Calculated properties

[r2SCAN meta-GGA] melt-quenched amorphous InGaZnO4 (quench rate 270 K/ps), O atom (bonded to 2 Ga and 1 Zn; 3.61 Å from the defect) at an O vacancy (charge 0; the missing O was bonded to 2 In and 1 Ga; nearest metals In at 1.7 Å, In at 2.1 Å, Ga at 2.4 Å, Ga at 3.1 Å and Ga at 3.4 Å) (remark: such values missed their lab check; a learned potential made the glass; the structure isn't a minimum in HSE06): oxygen-17 quadrupolar coupling C_Q = 5.20 MHz, electric-field-gradient (EFG) asymmetry η = 0.84